First-principles data

According to PBE, ordered Hf0.5Zr0.5N (space group P4/mmm, no. 123) (at 3 GPa) has an electronic DOS in a window of about ±0.2 eV centered on the Fermi energy of 0.305 states/eV per atom and a mean Fermi velocity ⟨vF⟩ of 10.18 10⁵ m/s.
According to r²SCAN, Mo2Ru2CAs3 (space group P3m1, no. 156) has an electronic DOS in a window of about ±0.2 eV centered on the Fermi energy of 0.896 states/eV per atom.